First-principles data

formula  symmetry  case  theory  V/N [Å³ per atom]
HfPbSe3Te  P3m1, trigonal  +1.6% biaxial strain in the (0001) plane  r2SCAN+rVV10  28
As8Ga3In3Y2  P3m1, trigonal  -  DFT (PBEsol)  27